Q: What does a collision-limit estimate on PBE0-D3(BJ) give for the gas-phase reaction Ca(guan)2 → Ca(guan) + guan (guan: N,N'-diisopropyl-2-dimethylamidoguanidinato) (remark: not checked against measurements)?
A: The log10 of an upper bound on the high-pressure rate constant in s⁻¹ (200 °C) is -23.5, the log10 of an upper bound on the high-pressure rate constant in s⁻¹ (300 °C) is -15.6 and the log10 of an upper bound on the high-pressure rate constant in s⁻¹ (400 °C) is -10.1.